Rb2LiAsO4 [Cmc21]; r²SCAN (remark: signs depend on the cell's orientation); piezoelectric coefficient d15: -5.9 pC/N; piezoelectric coefficient d24: -6.2 pC/N; piezoelectric coefficient d31: 0.3 pC/N; piezoelectric coefficient d32: -1.1 pC/N; piezoelectric coefficient d33: 0.7 pC/N
Ga2TeS2 [Cc, #9], calculated at 300 K; r2SCAN+rVV10; wavenumber below which modes carry 50% of the heat in a polycrystal with 100 nm grains: 44 cm⁻¹; wavenumber below which modes carry 90% of the heat in a polycrystal with 100 nm grains: 87 cm⁻¹
Cu2HgSnTe2S2 [C2]; HSE06 + spin-orbit coupling; intrinsic carrier density at room temperature: 1.6e+14 cm⁻³; intrinsic carrier density at 600 K: 7.9e+16 cm⁻³; intrinsic carrier density at 900 K: 9.8e+17 cm⁻³
CuZn3InS5 [P1, #1]; r²SCAN (remark: signs depend on the cell's orientation); electrooptic constant r62: 0.52 pm/V; electrooptic constant r51: -0.42 pm/V; electrooptic constant r13: -0.37 pm/V; electrooptic constant r33: 0.22 pm/V; electrooptic constant r32: 0.19 pm/V; electrooptic constant r12: -0.14 pm/V
KLaFe(CN)6 [P-31c, #163]; r²SCAN; vibrational free energy at 50 K: 101 meV/atom; vibrational free energy at 100 K: 98 meV/atom; vibrational free energy at 200 K: 87 meV/atom; vibrational free energy at 298 K: 68 meV/atom; vibrational free energy at 600 K: -23 meV/atom; vibrational free energy at 1000 K: -193 meV/atom
ScAl3N4 [Cm, #8], Al 2p3/2 core electrons; HSE06; EB referred to the valence-band maximum (VBM): 70.81 eV
Na2SnTeO6 [P-31c]; r²SCAN; electronic part of the relative permittivity (εel): 3.07; vibrational part of the static dielectric constant: 5.05; real part of the refractive index: 1.75; double refraction: 0.202; reflectance in the transparent region below the gap: 0.075; electronic polarisability: 12.9 Å³ per formula unit
CrPSe2S2 [C2/m, #12], calculated at 300 K; r2SCAN+rVV10; cubic anharmonicity of the forces at classical thermal amplitudes as a percentage of the harmonic term: 16; four-phonon scattering as a percentage of all scattering of heat-carrying phonons: 5; coherences' conductivity κC as a percentage of total lattice thermal conductivity: 1